tetragonal perovskite BaTiO$_3$, Mo interstitial (Mo$_\text{i}$)
functional: DFT (r2SCAN)
remark: the perfect host is probably unstable at 0 K
closest molybdenum–oxygen distance, charge state +6: 1.76 Å
closest molybdenum–oxygen distance, charge state +5: 1.82 Å
closest molybdenum–oxygen distance, charge state +4: 1.89 Å
closest molybdenum–oxygen distance, charge state +3: 1.97 Å
closest molybdenum–oxygen distance, charge state +2: 2.04 Å
closest molybdenum–oxygen distance, charge state +1: 2.07 Å

ceria (CeO2) [Fm-3m], interstitial Mo
functional: DFT (r2SCAN)
closest molybdenum–oxygen distance, charge state +6: 1.82 Å
closest molybdenum–oxygen distance, charge state +4: 2.13 Å
closest molybdenum–oxygen distance, charge state +2: 2.20 Å

Cu$_2$O (copper oxide) [Pn$\bar{3}$m, #224], Mo interstitial (Mo$_\text{i}$)
functional: DD-RSH-CAM
remark: the guest may have taken a host atom's site; this charge state isn't settled
closest molybdenum–oxygen distance, charge state +2: 1.97 Å
closest molybdenum–oxygen distance, charge state +1: 1.94 Å

monoclinic HfO$_2$ [P2$_1$/c, #14], Mo substitutional on Hf (MoHf)
functional: DFT (r2SCAN)
closest molybdenum–oxygen distance, charge state -1: 2.03 Å
Δr(Mo) from the lattice site, q = -1: 0.20 Å
closest molybdenum–oxygen distance, charge state -4: 2.10 Å
Δr(Mo) from the lattice site, q = -4: 0.65 Å

ordered PbZr$_{0.5}$Ti$_{0.5}$O$_3$ [R3m, #160], Mo substitutional on Ti (MoTi)
functional: DD-RSH-CAM
closest molybdenum–oxygen distance, charge state -1: 2.08 Å
Δr(Mo) from the lattice site, q = -1: 0.12 Å
closest molybdenum–oxygen distance, charge state -2: 2.07 Å
Δr(Mo) from the lattice site, q = -2: 0.11 Å

trigonal LiNbO$_3$, Mo substitutional on Nb (MoNb)
functional: DD-RSH-CAM
closest molybdenum–oxygen distance, charge state +1: 1.76 Å
Δr(Mo) from the lattice site, q = +1: 0.01 Å
closest molybdenum–oxygen distance, charge state 0: 1.75 Å
Δr(Mo) from the lattice site, q = 0: 0.06 Å
closest molybdenum–oxygen distance, charge state -1: 1.91 Å
Δr(Mo) from the lattice site, q = -1: 0.11 Å

α-Ga$_2$O$_3$, Mo substitutional on Ga (MoGa)
functional: DFT (r2SCAN)
remark: this charge state isn't settled
closest molybdenum–oxygen distance, charge state +3: 1.82 Å
Δr(Mo) from the lattice site, q = +3: 0.04 Å
closest molybdenum–oxygen distance, charge state +2: 1.82 Å
Δr(Mo) from the lattice site, q = +2: 0.06 Å
closest molybdenum–oxygen distance, charge state +1: 1.97 Å
Δr(Mo) from the lattice site, q = +1: 0.05 Å

cubic Dy$_2$O$_3$, Mo substitutional on Dy (MoDy), 8a site, CN = 6 (O), d$_{avg}$ = 2.28 Å
functional: hybrid DFT (HSE06)
closest molybdenum–oxygen distance, charge state +3: 1.93 Å
Δr(Mo) from the lattice site, q = +3: 0.00 Å
closest molybdenum–oxygen distance, charge state +2: 1.99 Å
Δr(Mo) from the lattice site, q = +2: 0.00 Å
closest molybdenum–oxygen distance, charge state +1: 2.04 Å
Δr(Mo) from the lattice site, q = +1: 0.00 Å

hexagonal La$_2$O$_3$ [P$\bar{3}$m1, #164], Mo substitutional on La (MoLa)
functional: DD-RSH-CAM
closest molybdenum–oxygen distance, charge state +4: 1.75 Å
Δr(Mo) from the lattice site, q = +4: 0.48 Å
closest molybdenum–oxygen distance, charge state +3: 1.75 Å
Δr(Mo) from the lattice site, q = +3: 0.44 Å
closest molybdenum–oxygen distance, charge state +2: 1.75 Å
Δr(Mo) from the lattice site, q = +2: 0.40 Å

ferroelectric LiTaO$_3$ [R3c, #161], Mo substitutional on Ta (MoTa)
functional: DD-RSH-CAM
remark: this charge state isn't settled
closest molybdenum–oxygen distance, charge state -2: 2.06 Å
Δr(Mo) from the lattice site, q = -2: 0.09 Å
closest molybdenum–oxygen distance, charge state -3: 2.06 Å
Δr(Mo) from the lattice site, q = -3: 0.09 Å

rutile SnO2 [P42/mnm], interstitial Mo
functional: hybrid DFT (HSE06)
remark: this charge state isn't settled
closest molybdenum–oxygen distance, charge state +3: 2.02 Å
closest molybdenum–oxygen distance, charge state +2: 2.02 Å